Simulation summary

HSE gives an O vacancy near the interface of amorphous La2O3 on amorphous HfO2 (0.4 Å into the amorphous HfO2 from interface 2, at a site bonded to 3 Hf + 1 La) (remark: one site in one model; not converged with the cell's size; a lower structure may be missing; this method missed its lab check) an E(+2/0) − E_V, with E_V of amorphous La2O3 of 3.67 eV, a trap depth below the conduction band of amorphous La2O3, +2/0 transition of 1.06 eV, an E(+2/0) − E_V, with E_V of amorphous HfO2 of 4.41 eV and a trap depth below the conduction band of amorphous HfO2, +2/0 transition of 1.14 eV.
r²SCAN gives V_O + 2 H near the a-La2O3/a-SiO2 interface (within non-crystalline La2O3, 0.5 Å from interface no. 1) (remark: one site in one model; the passivant doesn't stay bonded at the defect; includes a wider rearrangement of the stack; an unsure charge correction; the same calculation in HSE06 missed its lab check) an E(+4/+2) − E_V, with E_V of amorphous La2O3 of 1.75 eV.